DFT results

LiCo2Ge (Fm-3m, No. 225) | r2SCAN | current spin polarization (I_maj − I_min)/(I_maj + I_min) 0.0 % | minimum directional plasma frequency 5.37 eV | largest principal value of the plasma frequency tensor 5.37 eV | ρλ product 9.6 10⁻¹⁶ Ω m² | best-axis ρλ product 9.6 10⁻¹⁶ Ω m² | ρλ along the worst axis 9.6 10⁻¹⁶ Ω m²